First-principles data

transition-state theory on HSE06-D3(BJ)//r²SCAN+rVV10 gives the reaction O-H* + Ru(acac)3 → O-Ru(acac)2* + Hacac (Ru(acac)3 = tris(acetylacetonato)ruthenium) at a full inhibitor layer of (dimethylamino)trimethylsilane (bound by SiMe3(NMe2) + H* → SiC3H9* + C2H7N; 2.8 per nm²) on amorphous SiO2 surface bearing 4.1 OH groups per nm² (1.45 nm² supercell, gas pressure 10 Pa) (remark: not checked against measurements; crowded by its periodic images; from a constrained structure, not a true saddle; one patch of a glass that a learned potential made; the slab has a lower form; with estimated vibrations) an Arrhenius activation energy of the reaction from the adsorbed state at 250 °C of 4.03 eV and a log10 k_fwd (k_fwd in s⁻¹, adsorbed reactant) at 250 °C of -28.4.

transition-state theory on HSE06-D3(BJ)//r²SCAN+rVV10 predicts that the reaction NH2* + OctPO3H2 → C8H18O3P* + NH3 (OctPO3H2 = octylphosphonic acid) on amorphous Si3N4 surface with 4.3 NH2 nm⁻² and 4.3 NH nm⁻² (2.33 nm² supercell, gas pressure 10 Pa) (remark: r2SCAN+rVV10 missed its lab check on sticking probabilities; its edge-sharing tetrahedra may be unusually reactive; one patch of a glass that a learned potential made; the slab has a lower form; with estimated vibrations) has an Arrhenius activation energy of the reaction from the adsorbed state at 250 °C of 0.82 eV, a log10 k_fwd (k_fwd in s⁻¹, adsorbed reactant) at 250 °C of 5.9 and a log10 of the reactive sticking probability at 250 °C of 0.0.

transition-state theory on rev-vdW-DF2//r²SCAN+rVV10 predicts that the reaction O-H* + PH3 → O-PH2* + H2 on amorphous Al2O3 with 7.2 OH per nm² (1.11 nm² cell, gas at 10 Pa) (remark: this method missed its lab check on sticking probabilities; includes a surface proton's move; one patch of a glass that a learned potential made; other bonds change too; the slab has a lower form) has an Arrhenius activation energy of the reaction from the adsorbed state at 250 °C of 2.19 eV and a log10 k_fwd (k_fwd in s⁻¹, adsorbed reactant) at 250 °C of -10.2.